HSE06 + SOC predicts that hole transport in 3R-RhAgO2 has a Seebeck coefficient α for a doping density of 1e+18/cm³ at 600 K of 807 μV/K, a Seebeck coefficient α for a doping density of 1e+19/cm³ at 600 K of 608 μV/K, a Seebeck coefficient α for a doping density of 1e+20/cm³ at 600 K of 410 μV/K and a Seebeck coefficient α for a doping density of 1e+21/cm³ at 600 K of 216 μV/K. DFT-r2SCAN predicts that rhombohedral Al2SrSb2O7 [R32] (absolute temperature 300 K) has a κ_L of 4.0 W/(m K), a k_L (no isotope scattering) of 4.0 W/(m K), a lattice thermal conductivity of a polycrystal with 100 nm grains of 2.8 W/(m K), a thermal diffusivity α (lattice only) of 2.1 mm²/s, a volumetric specific heat at constant volume of 1.89 MJ/(m³ K) and a specific-heat-weighted anharmonic phonon linewidth in percent of frequency of 1.7. DFT-r2SCAN gives TaIrGe [F-43m] a static dielectric constant of 24. r2SCAN and r2SCAN+rVV10 predicts that trigonal YbI2 [P-3m1] has a frequency of the highest polar LO mode of 134 1/cm. r2SCAN + SOC predicts that holes in Sc2(SO4)3 [R-3c] has a Seebeck coefficient α for a doping density of 1e+18/cm³ at room temperature of 622 μV/K, a Seebeck coefficient α for a doping density of 1e+19/cm³ at room temperature of 425 μV/K, a Seebeck coefficient α for a doping density of 1e+20/cm³ at room temperature of 235 μV/K and a Seebeck coefficient α for a doping density of 1e+21/cm³ at room temperature of 89 μV/K. DFT-r2SCAN gives rhombohedral Cr3Al2CoS8 [R3m] an average on-site harmonic force constant for cobalt of 110 N/m, an average on-site harmonic force constant for aluminum of 157 N/m, an average on-site harmonic force constant for chromium of 197 N/m and an average on-site harmonic force constant for sulfur of 160 N/m. HSE06 + SOC gives free carriers (electrons) in chalcopyrite CdSiSb2 a Seebeck coefficient α for a doping density of 1e+18/cm³ at 900 K of -552 μV/K, a Seebeck coefficient α for a doping density of 1e+19/cm³ at 900 K of -376 μV/K, a Seebeck coefficient α for a doping density of 1e+20/cm³ at 900 K of -224 μV/K and a Seebeck coefficient α for a doping density of 1e+21/cm³ at 900 K of -98 μV/K. r2SCAN + SOC gives holes in MoTe2 [P-6m2] (remark: The undoped crystal's own electrons and holes change the coefficient by 10 μV/K or more up to 10¹⁹ per cm³ at 900 K, and the second set's often at heavier doping and lower temperature too. Those values hang on the gap, and on giving electrons and holes the same relaxation time. r2SCAN usually makes a gap too narrow. HSE06 gives these bands a gap of 1.25 eV) a peak thermoelectric power factor per relaxation time at room temperature of 5.3 ×10¹⁰ W/(m K² s), a peak thermoelectric power factor per relaxation time at 600 K of 17 ×10¹⁰ W/(m K² s) and a peak thermoelectric power factor per relaxation time at 900 K of 34 ×10¹⁰ W/(m K² s). DFT-r2SCAN predicts that Ga7AlP8 [F-43m] (at 300 K) has a median mean free path of heat carriers of 670 nm, a median heat-carrier speed of 3.2 km s⁻¹ and a median heat-carrier lifetime of 210 ps. r2SCAN + SOC predicts that free carriers (electrons) in monoclinic SnCdAg2SeS3 [Cm] (remark: The undoped crystal's own electrons and holes change the coefficient by 10 μV/K or more up to 10¹⁸ per cm³ at 900 K, and the second set's often at heavier doping and lower temperature too. Those values hang on the gap, and on giving electrons and holes the same relaxation time. r2SCAN usually makes a gap too narrow. HSE06 gives these bands a gap of 1.14 eV) has a peak thermoelectric power factor per relaxation time at room temperature of 1.3 ×10¹⁰ W/(m K² s), a peak thermoelectric power factor per relaxation time at 600 K of 3.5 ×10¹⁰ W/(m K² s) and a peak thermoelectric power factor per relaxation time at 900 K of 6.5 ×10¹⁰ W/(m K² s). DFT-r2SCAN gives rhombohedral InSb2Te4 [R-3m] an ω_p of 2.5 eV, a square root of the mean-square Fermi velocity of 0.44 ×10⁶ m/s, an electron–phonon coupling-weighted log-average phonon energy ħω_log of 5.8 meV, a λ-weighted rms phonon frequency √⟨ω²⟩ of 7.2 meV, an electron-phonon coupling constant λ times mean square phonon energy of 68 meV² and a phonon energy at which the cumulative electron-phonon coupling λ(ω) reaches half its total of 6.3 meV. DFT-r2SCAN gives orthorhombic Ta3La2O8S2 [Pnnm] (absolute temperature 600 K) a κ_L of 2.5 W/(m K), a k_L (no isotope scattering) of 2.6 W/(m K), a lattice thermal conductivity of a polycrystal with 100 nm grains of 2.1 W/(m K), a thermal diffusivity α (lattice only) of 0.98 mm²/s, a volumetric specific heat at constant volume of 2.60 MJ/(m³ K) and a specific-heat-weighted anharmonic phonon linewidth in percent of frequency of 4.5.